First-principles data

[r²SCAN] orthorhombic BiC2Sb3Y8 (Amm2): D(E) averaged from about 0.4 eV below to about 0.4 eV above EF = 0.684 states/eV per atom, ΔE_mix vs. I4/mmm Y4CSb2 and I4/mmm Y4CBi2 = 1.050 meV atom⁻¹
[HSE] Hf6Ta2Si2GeC (C2): D(E) averaged from about 0.4 eV below to about 0.4 eV above EF = 0.313 states/eV per atom, ΔE_mix vs. Aem2 Hf3TaSiGe and Aem2 Hf3TaSiC = 53.26 meV atom⁻¹
[DFT-LDA] orthorhombic copper germanium sulfide (Cu2GeS3) (Imm2), fluorine replacing sulfur (FS) (next to 2 Cu and 2 Ge), 1 of 15 replaced: D(E) averaged from about 0.4 eV below to about 0.4 eV above EF = 0.263 states/eV per atom
[r²SCAN] cubic nickel zinc carbide Ni3ZnC (Pm-3m), copper replacing zinc (CuZn), 1 of 8 replaced: D(E) averaged from about 0.4 eV below to about 0.4 eV above EF = 0.643 states/eV per atom
[HSE] TaNb7P8 (Cmm2), O substituting for P (site 3 of 5), 6.25% O: D(E) averaged from about 0.4 eV below to about 0.4 eV above EF = 0.222 states/eV per atom
[r2SCAN+SOC] hexagonal lanthanum tin bromide La5Sn3Br (P6_3/mcm), neutral tin vacancy (VSn), 36-atom simulation cell: D(E) averaged from about 0.4 eV below to about 0.4 eV above EF = 0.830 states/eV per atom
[OFR2] Mo7RuN8 (P3m1), C substituting for N (site 4 of 4), 1 in 16: D(E) averaged from about 0.4 eV below to about 0.4 eV above EF = 0.398 states/eV per atom
[AM05] cubic TiRhCo4 intermetallic (F-43m): D(E) averaged from about 0.4 eV below to about 0.4 eV above EF = 1.292 states/eV per atom, degree of spin polarisation around EF = -56.79 %, maximum atom-resolved spin moment = 1.496 Bohr magnetons
[HSE] BaAgSi (P213): D(E) averaged from about 0.4 eV below to about 0.4 eV above EF = 0.423 states/eV per atom
[GGA-PBEsol] orthorhombic zirconium aluminum nitride Zr3AlN (Cmcm), hafnium replacing zirconium (HfZr) (14-fold site), doped with 16.7% hafnium: D(E) averaged from about 0.4 eV below to about 0.4 eV above EF = 0.595 states/eV per atom
[GGA-PBEsol] monoclinic S5Se3Sn3W (Cm): D(E) averaged from about 0.4 eV below to about 0.4 eV above EF = 0.409 states/eV per atom
[DFT-LDA] cubic trichromium silicide (Cr3Si) (Pm-3n): D(E) averaged from about 0.4 eV below to about 0.4 eV above EF = 0.697 states/eV per atom
[GGA-PBEsol] orthorhombic Yb5Ag3 intermetallic (Fmmm) (remark: doubtful: the average over energy may be far from the value at the Fermi level itself, and can even change the other way): D(E) averaged from about 0.4 eV below to about 0.4 eV above EF = 6.795 states/eV per atom
[HSE] orthorhombic ordered Hf0.5Ti0.5Ir2Ga (Cmmm): D(E) averaged from about 0.4 eV below to about 0.4 eV above EF = 0.186 states/eV per atom, Hill shear modulus = 119.6 GPa, VRH-averaged elastic modulus E = 309.3 GPa, ω_max(Γ) of the simulation cell = 298.0 1/cm, ΔE_mix vs. I4/mmm TiIr2Ga and I4/mmm HfIr2Ga = 9.819 meV atom⁻¹, Poisson's ratio νH in the Hill approximation = 0.293
[r2SCAN+SOC] trigonal ScNiAl intermetallic (P31m), gallium replacing aluminum (GaAl), 1 of 9 replaced (remark: doubtful: this method may have relaxed the cell to another structure than the given one): D(E) averaged from about 0.4 eV below to about 0.4 eV above EF = 0.654 states/eV per atom
[HSE] tetragonal calcium ruthenium oxide Ca2Ru2O7 (I4_1/amd), selenium replacing ruthenium (SeRu), 1 of 8 replaced: D(E) averaged from about 0.4 eV below to about 0.4 eV above EF = 0.295 states/eV per atom
[HSE12s] monoclinic Nb3WMo6 intermetallic (P2_1/m): D(E) averaged from about 0.4 eV below to about 0.4 eV above EF = 0.432 states/eV per atom
[r²SCAN] orthorhombic FePt3Ni2 intermetallic (Cmmm), neutral nickel-on-platinum antisite defect (NiPt) (next to 2 Fe, 6 Ni and 4 Pt), 36-atom simulation cell: D(E) averaged from about 0.4 eV below to about 0.4 eV above EF = 0.787 states/eV per atom, degree of spin polarisation around EF = -59.53 %, total spin magnetic moment of the cell = 38.36 Bohr magnetons, maximum atom-resolved spin moment = 3.437 Bohr magnetons
[vdW-DF3-opt2] tetragonal ScPd2Cu intermetallic (P4/mmm): D(E) averaged from about 0.4 eV below to about 0.4 eV above EF = 0.427 states/eV per atom
[vdW-DF-cx] tetragonal manganese iron silicide MnFeSi2 (P4/mmm): D(E) averaged from about 0.4 eV below to about 0.4 eV above EF = 0.724 states/eV per atom
[HSE] Zr2Ru12Si7 (P-6), neutral Si vacancy (3-fold site), 42-atom cell: D(E) averaged from about 0.4 eV below to about 0.4 eV above EF = 0.540 states/eV per atom
[TM] Ru7Rh2Ni (P3m1), Pt substituting for Rh (next to 6 Rh and 6 Ru), 25% Pt: D(E) averaged from about 0.4 eV below to about 0.4 eV above EF = 1.047 states/eV per atom
[GGA-PBEsol] tetragonal GeNi3Pd3Si5 (P4mm), neutral germanium vacancy (VGe), 48-atom simulation cell: D(E) averaged from about 0.4 eV below to about 0.4 eV above EF = 0.267 states/eV per atom
[DFT-LDA] TaSn2S3Se3 (P3m1), neutral Ta vacancy, 36-atom cell: D(E) averaged from about 0.4 eV below to about 0.4 eV above EF = 0.224 states/eV per atom